DFT results

Within PBEsol on r2SCAN geometries, Nb on Zr's site in amorphous Cu50Zr50 (mean over sites) (remark: the same calculation in r2SCAN missed its lab check; a learned potential made the glass; only 1 site gave a value; sites were chosen for an easy hop of the host's atom) is found to have a ΔQ relative to Zr self-diffusion (ΔEm − Eb, vacancy mechanism, Eb > 0 for attraction) of 0.58 eV.
Pt on Zr's site in amorphous Ni50Zr50 (mean over sites) was studied in PBEsol on r2SCAN geometries (remark: the same calculation in r2SCAN missed its lab check; a learned potential made the glass; only 1 site gave a value; sites were chosen for an easy hop of the host's atom), where its ΔQ relative to Zr self-diffusion (ΔEm − Eb, vacancy mechanism, Eb > 0 for attraction) equals 0.75 eV.
Within r²SCAN, Hf substituting for Zr in amorphous Ru₅₀Zr₅₀ (average over sites) (remark: this method missed its lab check; a learned potential made the glass; only 1 site gave a value; sites were chosen for an easy hop of the host's atom) is found to have a ΔQ relative to Zr self-diffusion (ΔEm − Eb, vacancy mechanism, Eb > 0 for attraction) of 0.10 eV.